DFT results

crystal; system; functional; remark; vertical transition level for charge -2 to -1 above the VBM of 4H-SiC [eV]; ionic relaxation energy in charge state -1 after a vertical transition from charge state -2 [eV]; 1D configuration coordinate offset ΔQ, charge states -1/-2 [amu^½ Å]
C on Si's site near the interface of SiO2 on 4H-SiC(1-100); 2.0 Å into the 4H-SiC from interface 1, at a site bonded to 4 C; HSE06; "one site in one model; one charge is only metastable; this method missed its lab check"; 2.63; 0.89; 1.5